{"compound": "CaAl6 intermetallic", "space_group": "P4/nbm", "method": "r2SCAN", "D(E_F) [per eV per atom]": 0.29}
{"compound": "PdVS2 (palladium vanadium sulfide)", "space_group": "R-3m", "method": "r2SCAN", "D(E_F) [per eV per atom]": 0.39}